Simulation summary

Task: estimate the PBE result for orthorhombic hafnium germanate (space group #59).
Answer: formation energy -2.3 eV per atom